Calculated properties

compound & symmetry & method & surface energy [J/m^2] \\
\hline
ScO(031) surface & Pmmn, orthorhombic & DFT-r2SCAN & 0.98 \\